Compound & Symmetry & Case & Method & Mean outward shift of the defect site's first shell of neighbours [Å] & Largest shift of a host atom [Å] \\
\hline
Hf3Ta2S5Se5 & P3m1, trigonal & neutral Ta vacancy (V_Ta) (site 1 of 2), 45-atom host supercell & r2SCAN+D3(BJ) & 0.190 & 0.441 \\